First-principles data

We ran r²SCAN on Ca3(SeO4)(TeO3)2 (P21) and found that its constant-volume specific heat (Cv, 298 K) is 0.502 J/g·K.